crystal & space group & system & functional & remark & result \\
\hline
Ti$_{2}$HgC$_{2}$ & P4mm & - & GGA-PBE & - & cell length a 4.009 Å; cell length c 5.352 Å \\
Hf$_{2}$TiS$_{3}$Se$_{3}$ & P3m1 & I$_\text{Se}$ center (site 1 of 3), on 1 of 12 sublattice sites & PBE+D3(BJ) & - & substitution energy E$_{sub}$ -0.26 eV \\
Zr2Sn3S5Se5 & P3m1 & - & PBE+D3(BJ) & - & reciprocal of the direction-averaged inverse hole effective mass 0.333 m_e \\
Cs$_{2}$LiGaCl$_{6}$ & R$\bar{3}$m & - & GGA-PBE & - & reciprocal of the direction-averaged inverse hole effective mass 1.899 m_e \\
MoSeS & P$\bar{3}$m1 & 2D sheet, 2 monolayers & PBE+D3(BJ) & - & energy of cleavage 0.53 J m⁻² \\
PbGe & F-43m & Al substituting for Pb, 6.25% Al & GGA-PBEsol & - & density of states within about 0.4 eV of the Fermi energy 0.178 states/eV per atom \\
GeSi$_{5}$ & P$\bar{3}$m1 & Bi$_\text{Ge}$ center, on 1 of 8 sublattice sites & RPBE & doubtful & total spin moment m$_{s}$ of the cell 0.000 Bohr magnetons; maximum atom-resolved spin moment 0.000 Bohr magnetons \\
Mg$_{4}$GeSiO$_{8}$ & P3m1 & Vac$_\text{Mg}$ (q = 0) center (site 2 of 2), calculated in a cell of 28 atoms & GGA-PBE & - & mean radial displacement of the defect's first coordination shell (positive outward) 0.076 Å; maximum host-atom displacement 0.084 Å \\